At the HSE06 on r²SCAN geometries level, an O atom (bonded to 1 In and 2 Zn at 1.90 to 2.05 Å) in amorphous InGaZnO₄ (a-InGaZnO₄) (quenched, defect-free, sample ID 3) (remark: such values missed their lab check; a learned potential made the glass) shows a ¹⁷O NMR quadrupolar coupling parameter C_Q of 5.23 MHz.